Simulation summary

Q: What does r2SCAN+rVV10 give for the reaction C3H3N2* + H* → imidazole at a full inhibitor layer of imidazole (bound by imidazole + OH* → C3H3N2* + H2O; 3.3 per nm²) on amorphous HfO2 with 6.7 OH per nm² (1.19 nm² cell) (remark: one patch of a glass that a learned potential made)?
A: The H-N distance at the transition state (a bond that the reaction forms) is 1.21 Å, the O-H distance at the transition state (a bond that the reaction breaks) is 1.27 Å and the lower bound on the transition state's imaginary frequency is 628 cm-1.

Task: estimate the r2SCAN+rVV10 result for the reaction Ge-H* + Hf(NEtMe)4 → Ge-Hf(NEtMe)3* + HNEtMe (Hf(NEtMe)4 = tetrakis(ethylmethylamido)hafnium) on hydrogen-passivated Si0.5Ge0.5(100)-(2×1) surface with a single H on every dimer atom (1.22 nm² supercell) (remark: crowded by its periodic images; one random arrangement of the alloy).
Answer: H-N distance at the transition state (a bond that the reaction forms) 1.43 Å, Hf-Ge distance at the transition state (a bond that the reaction forms) 4.33 Å, Ge-H distance at the transition state (a bond that the reaction breaks) 1.77 Å, Hf-N distance at the transition state (a bond that the reaction breaks) 2.14 Å, lower bound on the transition state's imaginary frequency 834 cm-1 and zero-point correction to the transition-state energy (relative to the separated reactants) 0.00 eV

Q: What does r2SCAN+rVV10 give for the reaction HfCp2Cl2 → C10H9Cl2Hf* + H* (by C-H scission, with the H going to the surface's N; HfCp2Cl2 = dichlorobis(cyclopentadienyl)hafnium) on bare TaN(100) (cubic, distorted) (1.54 nm² supercell) (remark: a structure isn't fully relaxed; the ideal slab's distortion is peculiar to this cell)?
A: The H-N distance at the transition state (a bond that the reaction forms) is 1.31 Å, the C-H distance at the transition state (a bond that the reaction breaks) is 1.43 Å and the lower bound on the transition state's imaginary frequency is 1336 cm-1.

Task: estimate the r2SCAN+rVV10 result for the reaction O-H* + Hf(NEtMe)4 → O-Hf(NEtMe)3* + HNEtMe (Hf(NEtMe)4 = tetrakis(ethylmethylamido)hafnium) on disordered RuO2 layer on Ru(0001), with 3.8 OH per nm² (a model of ruthenium's native oxide) (1.57 nm² supercell) (remark: a structure isn't fully relaxed; one patch of a glass that a learned potential made).
Answer: H-N distance at the transition state (a bond that the reaction forms) 1.51 Å, Hf-O distance at the transition state (a bond that the reaction forms) 2.20 Å, O-H distance at the transition state (a bond that the reaction breaks) 1.07 Å, Hf-N distance at the transition state (a bond that the reaction breaks) 2.18 Å and lower bound on the transition state's imaginary frequency 216 cm-1

Q: What does r2SCAN+rVV10 give for the reaction C2H2N3* + H2 → triazole + H* at a full inhibitor layer of 1,2,4-triazole (bound by triazole → C2H2N3* + ½ H2; 5.4 per nm²) on bare Cu(111) (1.48 nm² cell) (remark: an unconfirmed saddle)?
A: The H-N distance at the transition state (a bond that the reaction forms) is 1.78 Å, the H-H distance at the transition state (a bond that the reaction breaks) is 0.82 Å, the N-Cu distance at the transition state (a bond that the reaction breaks, shorter of two) is 1.95 Å, the N-Cu distance at the transition state (a bond that the reaction breaks, longer of two) is 3.12 Å and the lower bound on the transition state's imaginary frequency is 52 cm-1.